DFT results

formula & space group & system & functional & remark & separation of the tin–oxygen neighbours most extended by the load at 22.5% applied tensile strain [Å] & separation of the tin–oxygen neighbours most extended by the load at 25% applied tensile strain [Å] & separation of the tin–oxygen neighbours most extended by the load at 27.5% applied tensile strain [Å] & separation of the tin–oxygen neighbours most extended by the load at 30% applied tensile strain [Å] \\
\hline
cubic barium metastannate (BaSnO$_{3}$) & Pm$\bar{3}$m, #221 & cubic perovskite structure, in tension along [100], other stresses relaxed & DFT-r2SCAN & past the first instability in r2SCAN & 2.531 & 2.583 & 2.635 & 2.686 \\